Calculations on CeZr₂Mo₆ [P-3m1, trigonal] with PBE yield a theoretical band gap of 0.00 eV.

Calculations on lithium-doped ZnO with a dopant concentration of 10^15.3 cm⁻³, annealed at 950 °C after growth at 1200 °C, an anion share of 0.85 and a hydrogen partial pressure of 10^0 bar with VASP (PBEsol with hybrid band edges) (remark: hydrogen from H2 or its compound with the anion, whichever gives it the lower chemical potential) yield a Fermi level at 300 K of 0.510 eV, a log10 of the solubility per cm³ of 21.18 and a supersaturation of -1.66 eV.

Calculations on SrGeCl₄ [P2/c, monoclinic] with vdW-DF-cx yield a net moment of 0.00 μB per atom.

Calculations on SrPtP [P2₁3, cubic] with r2SCAN yield a volume of 21.8 Å³ per atom.

Calculations on KIn3S4 [I422] with r2SCAN+rVV10 yield a net moment of 0.00 μB per atom.

Calculations on Ra₂ScGaO₅ [Imma, orthorhombic] with r2SCAN yield a net moment of 0.00 μB per atom.

With r2SCAN, we obtain for rubidium zirconate [Cmcm, orthorhombic] a volume of 19.6 Å³ per atom.

Calculations on K₃ThSbO₆ [R-3c, rhombohedral] with r2SCAN yield an energy of formation of -2.24 eV per atom.

With r2SCAN, we obtain for Ti₃As₄Se₂S₄ [P-3m1, trigonal] a volume of 22.5 Å³ per atom.

Calculations on 4H-SiC, doped with 10^19.3 cm⁻³ Al and 10^20 cm⁻³ Ge, grown at 2050 °C with anion share 1 and 10^−1 bar of hydrogen, annealed at 2050 °C with our DFT code (r2SCAN) (remark: hydrogen from H2 or its compound with the anion, whichever gives it the lower chemical potential) yield a log10 of the holes per cm³ of 18.54, an acceptor level of 0.160 eV and a supersaturation of -0.435 eV.

With our DFT code (r2SCAN), we obtain for WS2, doped with 10^19.6 cm⁻³ Ta, grown at 600 °C with anion share 0 (remark: in holes, at the solubility limit) a log10 of the doping limit per cm³ of 20.43.

With VASP (RPBE), we obtain for the Pd₃Au layer on the (111) face of gold held at 250 °C a lowest exchange energy with the second layer of -0.51 eV, a CO adsorption energy of -1.72 eV, a M-CO stretch of atop CO of 428 cm⁻¹ and a C-O stretch of atop CO of 2063 cm⁻¹.

Calculations on Hf2BBi2 [P-3m1] with r2SCAN yield a density of 10.94 g/cm³, an energy above competing phases of 9 meV/atom, a cohesive energy of 5.16 eV/atom and a states at Fermi level of 0.27 per eV per atom.

With r2SCAN, we obtain for Ba₂AgGe [Amm2, orthorhombic] (remark: the magnetic order is undecided) a largest atomic moment of 0.07 μB, a magnetisation of 0.05 T and a size of the spin polarisation at Fermi level of 11 %.

With HSE (33% exact exchange), we obtain for SnO (dopant: Na, doping density: 10^18.8/cm³, growth: 500 °C at anion share 1) an acceptor level of 0.0606 eV.

With r2SCAN, we obtain for Pt₄AuSi [I4/mcm, tetragonal] a net moment of 0.00 μB per atom.

Calculations on the cubic Laves phase ThMg₂ (110) surface with PBE yield a surface energy of 0.99 J/m².

With our DFT code (r2SCAN), we obtain for Ge:Ga ([Ga] = 10^20.47 cm⁻³) grown at 900 °C a log10 of the holes per cm³ of 20.47.

Calculations on NaBi3O4Br2 [Amm2] with r2SCAN yield a depth of the self-trapped hole's level of 0.55 eV and a hole self-trapping energy of 0.17 eV.

Calculations on ZnTe, doped with 10^16 cm⁻³ Li, grown at 560 °C with anion share 1 and 10^−1 bar of hydrogen, annealed at 500 °C with HSE (33% exact exchange) defect energies in mass action yield a log10 of the holes per cm³ of 16.48.

With r2SCAN, we obtain for HgSbO₃ [P-1, triclinic] a volume of 15.1 Å³ per atom.

Calculations on ZnInAlSe₄ [I-4, tetragonal] with HSE06 yield a theoretical least direct gap of 2.35 eV.

Experimentally, Rb2MoO4 (C2/m) has a formation enthalpy of -1493.7 kJ/mol. Calculations on Rb2MoO4 [P21/c] with r2SCAN yield an energy of formation of -2.27 eV per atom.

Calculations on Cs2ZnCl4 [P21/m] with r2SCAN+rVV10 yield a volume of 32.2 Å³ per atom.